DFT results

crystal	space group	case	functional	remark	result
nickel monoaluminide	Pm-3m	chlorine trapped by the nickel vacancy, Cl adjacent to 8 Al and 6 Ni	r2SCAN meta-GGA	-	shortest Cl-Al distance 2.58 Å; shortest Cl-Ni distance 2.97 Å; distance of Cl from the nearest ideal Ni site (a vacated one) 0.00 Å
ruthenium aluminide	Pm-3m	Cl interstitial (Cl(i)), lowest-energy site, Cl coordinated by 2 Al and 4 Ru	r2SCAN meta-GGA	-	shortest Cl-Al distance 2.11 Å; shortest Cl-Ru distance 2.23 Å; distance of Cl from the nearest ideal Al site 1.49 Å
Cl substituting for Sc at the Σ5 (310)[001] symmetric tilt grain boundary in L12 Al3Sc	-	1.89 solute atoms per nm²	r2SCAN meta-GGA	-	shortest Cl-Al distance 2.48 Å; shortest Cl-Sc distance 2.63 Å; expansion normal to the boundary, relative to the clean one 0.09 Å
ScAl	Pm-3m	chlorine trapped by the scandium vacancy, Cl adjacent to 1 Al and 4 Sc, one Al_Sc antisite formed by Al vacating its own site	r2SCAN meta-GGA	-	shortest Cl-Al distance 2.43 Å; shortest Cl-Sc distance 2.48 Å; distance of Cl from the nearest ideal Al site (a vacated one) 1.21 Å
Cl substituting for Al at the (211) twin boundary in θ-CuAl2	-	solute coverage 2.71 atoms/nm²	r2SCAN meta-GGA	may include another fault beside the boundary; the solute changed the boundary's structure	shortest Cl-Al distance 2.38 Å; shortest Cl-Cu distance 2.98 Å; Bader charge of the Cl solute -1.07 e; expansion normal to the boundary, relative to the clean one 0.21 Å
OsAl	Pm-3m	chlorine trapped by the aluminum vacancy, 4 Al and 3 Os neighbouring Cl, after migration of one Os from its own sublattice to that of Al	r2SCAN meta-GGA	-	shortest Cl-Al distance 2.25 Å; shortest Cl-Os distance 2.63 Å; distance of Cl from the nearest ideal Os site (a vacated one) 0.70 Å